Simulation summary

La₃SbO₃ (space group Pnma) by r2SCAN => calculated bandgap 0.88 eV
In₃S₂ (space group C2/m) by HSE06 => calculated bandgap 1.03 eV
diarsenic pentoxide (As₂O₅) (space group P4₁2₁2) by HSE06 => calculated bandgap 3.66 eV
Ag₂Sn₂Si₃P₆ (space group I-42m) by r2SCAN => calculated bandgap 0.07 eV
mercuric fluorosilicate (HgSiF₆) (space group Fm-3m) by HSE06 => calculated bandgap 5.59 eV
ordered In₀.₅Al₀.₅Te (space group R3m) by HSE06 => calculated bandgap 1.26 eV
InO (space group I4/mmm) by HSE06 => calculated bandgap 1.64 eV
Cs₈AuTl₆In₅ (space group R-3c) by HSE06 => calculated bandgap 0.00 eV
V₇SbO₂₀ (space group P4/n) by HSE06 => calculated bandgap 2.25 eV
pyrochlore La2Hf2O7 (space group Fd-3m) by HSE06 => calculated bandgap 5.98 eV [expt.: La2Hf2O7 (Fd-3m): band gap 5.6 eV (film, photoconductivity)]
SrTa2O6 (space group P-31m) by r2SCANh => calculated bandgap 5.85 eV [expt.: SrTa2O6 (orthorhombic, Pnma): band gap 4.4 eV]
Ra₃GaN₃ (space group Cmcm) by HSE06 => calculated bandgap 0.93 eV
AlGeP (space group P3m1) by HSE06 => calculated bandgap 1.29 eV
In7As5S3 (space group Cm) by G0W0 with spin-orbit coupling => calculated bandgap 0.96 eV
ordered Hg₀.₂₅Zn₀.₇₅O (space group Pmn2₁) by r2SCAN => calculated bandgap 0.11 eV
LiAlSnS4 (space group I-4) by r2SCAN+rVV10 => calculated bandgap 2.96 eV